Computed values

(101) surface of α-cristobalite SiO2 with a single-silanol density of 4.9 nm⁻², O atom (in H3HfO3; bonded to H and Hf; accepting an H bond from O; one of 3 alike) of the adsorbed product of the step O-HfCl(OH)2* + H2O → O-Hf(OH)3* + HCl (earlier: HfCl4 binds at O-H and loses Cl as HCl, then H2O replaces the grafted group's Cl with OH, releasing HCl (twice)), adsorbed at an areal density of 0.61/nm² by PBEsol ΔSCF on r2SCAN+rVV10 geometries (remark: its lab check passed, but had no case like this; the product may have lower forms) → O 1s binding energy (referenced to the vacuum level of the adsorbate-free surface, calibrated to one measured line) 537.76 eV, XPS chemical shift of O 1s from the substrate component -0.18 eV
α-Al2O3 [R-3c], C on Al's site next to a vacancy of Al, charge -1, spin 1/2, about C1 symmetry, nucleus: Al with 6 O at 1.80 to 2.05 Å, 1.94 Å from the atom with the most spin by PBEsol on HSE06 geometries → ²⁷Al nuclear quadrupole coupling constant (NQCC) 5.91 MHz, net spin within the atom's Voronoi cell -0.004 electrons
Si DB backed by three Si atoms near the Si(001)/HfO2 interface, 0.7 Å into the Si from interface 2, the lower (001) face of Si against HfO2, total charge 0, reaction: Si• + H2O → Si-OH + H by r2SCAN+rVV10 (remark: one path at one site in one model; the released atom ends up bonded, not free; an end point may not be fully relaxed; more than one step, with one saddle converged; the path dips below its end; not checked against measurements) → reverse barrier 0.71 eV
gas-phase dissociative ionization e⁻ + nPrCOOH → CH2C(O)OH + C2H5⁺ + 2 e⁻, parent molecule: butyric acid by r2SCAN-D4//ωB97X-D3(BJ) → 0 K thermochemical threshold energy 11.49 eV
amorphous indium gallium zinc oxide with an atomic ratio of In:Ga:Zn = 2:1:1, O atom (bonded to 2 In and 2 Zn; 2.50 Å from the defect) at an O vacancy holding one H (charge +1; as H on metal; the missing O was bonded to 1 In, 1 Ga and 2 Zn; nearest metals In at 1.9 Å, Zn at 2.0 Å, Zn at 2.1 Å, Ga at 2.2 Å and Ga at 3.6 Å) by LAK on r2SCAN geometries (remark: such values missed their lab check; a learned potential made the glass) → ¹⁷O C_Q 3.56 MHz
gas-phase reaction LaCl → La + Cl by a collision-limit estimate on ωB97M(2)//PBE0-D3(BJ) (remark: not checked against measurements; a ground state's spin is unsure; spin-orbit coupling is treated only roughly) → log10 of the upper limit to the high-pressure-limit rate constant (s⁻¹) at 200 °C -40.0, log10 of the upper limit to the high-pressure-limit rate constant (s⁻¹) at 300 °C -30.5, log10 of the upper limit to the high-pressure-limit rate constant (s⁻¹) at 400 °C -23.8
bare TiN(100) surface, bis(ethylcyclopentadienyl)ruthenium adsorbed on a full inhibitor layer of N,N-dimethylaniline (bound by PhNMe2 → C8H10N* + ½ H2; 2.2 per nm²), 1.78 nm² periodic slab model by transition-state theory on r2SCAN+rVV10 (remark: not checked against measurements; its electronic state is in doubt; with estimated vibrations) → Arrhenius activation energy of molecular desorption at 250 °C 0.68 eV, log10(ν_des / s⁻¹) for desorption of the intact molecule at 250 °C 18.2, log10 k_des (k_des in s⁻¹) for desorption of the intact molecule at 150 °C 10.1, log10 k_des (k_des in s⁻¹) for desorption of the intact molecule at 250 °C 11.7, log10 k_des (k_des in s⁻¹) for desorption of the intact molecule at 350 °C 12.7
PtSi [Pnma], Pt vacancy by PBEsol + dilute-defect thermodynamics (remark: not checked against measurements; the crystal distorts easily, so it may depend on the cell) → effective energy of formation of the defect at low temperature, stoichiometric crystal 0.48 eV
InGaZnO4 in a low-density amorphous state at 4.75 g/cm³, O atom (bonded to 2 In, 1 Ga and 1 Zn at 1.89 to 2.30 Å), sample 8, generated by quenching, no defect introduced by DFT (r2SCAN) (remark: such values missed their lab check; a learned potential made the glass) → ¹⁷O C_Q -1.84 MHz, asymmetry parameter of the nuclear quadrupole interaction 0.27
organosilicate glass (SiCOH) with 25% of its bridges as Si-CH2-Si (Si32C16O48H32 model), one HF molecule by transition-state theory on PBE0-D3(BJ) on r2SCAN+rVV10 geometries (remark: not checked against measurements; the glass is a bond-switching model; uncertain by an order of magnitude or more; a real film may be far more permeable) → log10 of the permeation coefficient in mol/(m·s·Pa) (low-pressure limit, 200 °C, median of 5 cells) -14.7, log10 of the permeation coefficient in mol/(m·s·Pa) (low-pressure limit, 400 °C, median of 5 cells) -14.8
(110) surface of molybdenum carrying 3.6 F per nm² on the terrace, etch step *MoF3 + *F → MoF4(g) (the Mo is an adatom, and takes F from the terrace), in-plane supercell area: 1.12 nm2 by RPBE//r2SCAN+rVV10 (remark: not checked against measurements; the open-shell product is less sure) → largest cumulative energy rise from any state to a later one on the reaction and desorption pathway 2.55 eV
hexagonal aluminum nitride (AlN) [P63mc], Al PKA, wurtzite-type, 192-atom supercell at 0 K, one trajectory, recoil atom 4-fold coordinated by N, launched with 51.4 eV along [-0.51 0.89 -0.38 -1], 42° from head-on with a bonding partner, N atom 4.3 Å along the launch line and 0.5 Å off it by DFT (r2SCAN) (remark: not checked against measurements) → trajectory's peak potential energy above that of the defect-free crystal 36.48 eV
electron-induced dipolar dissociation of gaseous IrF2Cl into Cl⁻ and IrF2⁺ by PBE0-D3(BJ)//ωB97X-D3(BJ) (remark: not checked against measurements) → 0 K thermochemical threshold energy 9.54 eV
BaZn5 [Cmcm], r2SCAN structure, axes c < b < a by DFT (r2SCAN) → Fermi velocity averaged over the Fermi surface 6.07 ×10⁵ m/s
reaction WOCl2(g) + e⁻ → WCl2(g) + O⁻(g) by CCSD(T)//ωB97X-D3(BJ) (remark: not checked against measurements; some of this molecule's thresholds have a large triples correction; a ground state's spin is unsure) → 0 K thermochemical threshold energy 6.32 eV
zinc-blende SiGe [F-43m], vacancy of Si, an ordered alloy, charge +1, spin 1/2, about C3v symmetry, nucleus: Ge with 3 Si at 2.41 Å, with the most spin by hybrid DFT (HSE06) (remark: sensitive to the k-mesh) → net spin within the atom's Voronoi cell 0.429 electrons, atomic s spin population ρ_s (PAW sphere) 0.053 electrons, l = 1 component of the spin population in the atom's PAW sphere 0.193 electrons, integrated d spin density inside the atomic PAW sphere -0.001 electrons
dimerized Si(100) (2×1) with a monolayer of H, one on each dimer atom, surface Si atom (bonded to H and 2 Si, and to O of the adsorbate; 0.1 Å above the adsorbate-free surface's top heavy atom) beside reacted CF3COOH (inserted into a surface Si-Si bond), adsorbed at an areal density of 0.85/nm² by PBEsol ΔSCF on r2SCAN+rVV10 geometries (remark: other products may be lower) → Si 2p3/2 binding energy (referenced to the vacuum level of the adsorbate-free surface, calibrated to one measured line) 105.09 eV, XPS chemical shift of Si 2p3/2 from the substrate component 1.10 eV
the gas-phase dissociation SeS⁺ → Se⁺ + S by ωB97M-V//ωB97X-D3(BJ) (remark: not checked against measurements) → dissociation energy at 0 K 4.37 eV
the gas-phase dissociative electron attachment e⁻ + GaCl2(NMe2) → GaCl2⁻ + NMe2 by PBE0-D3(BJ)//ωB97X-D3(BJ) (remark: not checked against measurements) → 0 K thermochemical threshold energy 0.02 eV
an isolated pair of neutral Co and Cs atoms, lowest electronic state found by scalar-relativistic r2SCAN → highest occupied molecular orbital energy at a separation of 1.3 Å -4.82 eV, highest occupied molecular orbital energy at a separation of 1.4 Å -3.98 eV, highest occupied molecular orbital energy at a separation of 1.5 Å -3.36 eV, highest occupied molecular orbital energy at a separation of 1.6 Å -2.91 eV, highest occupied molecular orbital energy at a separation of 1.8 Å -3.00 eV, highest occupied molecular orbital energy at a separation of 2 Å -3.19 eV
wurtzite cadmium sulfide [P63mc], Ru in an interstitial position by DD-RSH-CAM (remark: a lower state may be missing; this method missed its lab check) → highest stable charge state 3 e, lowest value of q among the stable charge states 0.00 e
polar Pca2₁ phase of HfO2 with 3.12 cat.% Ba and compensating vacancies on 1.56% of O sites, polar-phase (001) in-plane lattice, ε_∥ = -3%, this phase in its lowest-energy epitaxial orientation, single quasirandom Hf31BaO63 supercell by r2SCAN+rVV10 → Q_Bader(Ba), mean 1.52 e, Q_Bader(Hf), mean 2.72 e, Q_Bader(O), mean -1.36 e
HCl precursor or gas species adsorbed on hydroxylated anatase TiO2(001), terminal OH site density 4.7/nm², molecularly adsorbed at 0.78 per nm² by r2SCAN+rVV10 (remark: not checked against measurements; the real surface's reconstruction is left out) → adsorbate binding energy E_b (more negative = stronger binding) -0.53 eV
zinc oxide (ZnO), complex formed by the Zn vacancy and H in an interstitial position, charge +1, spin 1, about Cs symmetry, nucleus: Zn with 4 O at 1.94 to 2.01 Å, 2.01 Å from the atom with the most spin, mean of 2 alike, the lower in isotropic coupling's size of 2 such by PBEsol on HSE06 geometries (remark: the isotropic part lacks core polarization) → isotropic hyperfine coupling constant of ⁶⁷Zn -7.42 MHz, b(⁶⁷Zn) (hyperfine convention A∥ = a + 2b) -0.95 MHz